With PET-MAD, on a structure that it relaxed and DFT didn't, we obtain for BiSnPt<sub>2</sub> (10-10) (space group P-6m2, No. 187) an adsorption energy of atomic carbon with the structure optimized and evaluated by a machine-learning potential of 3.90 eV, a CH<sub>3</sub> adsorption energy from relaxation with a machine-learned potential of 0.46 eV and a MLP-predicted E<sub>ad</sub> of C minus that of CH<sub>3</sub> on the MLP-relaxed structure of 3.44 eV.